Simulation summary

At the r²SCAN level, LaYIrO5 (#12) shows a maximum atomic magnetic moment μ_max of 0.86 μB, a magnetisation μ_0M of 0.00 T and an energy of the lowest non-ferromagnetic order relative to the ferromagnetic state of -35.6 meV per magnetic atom. At the r²SCAN level, AlPO4(10-12) (#181) shows an E_surf of 1.22 J/m^2. According to r²SCAN, CuCoCr3Te6 (#149) has a maximum atomic magnetic moment μ_max of 3.42 μB, a magnetisation μ_0M of 0.47 T, a magnitude of the spin polarization at the Fermi level of 88 % and an energy of the lowest non-ferromagnetic order relative to the ferromagnetic state of 37 meV per magnetic atom. According to r2SCAN+rVV10, LuAg3Br6 (#13) (no spin) has a density of 5.89 g cm⁻³ and an atomization energy per atom of 3.38 eV/atom.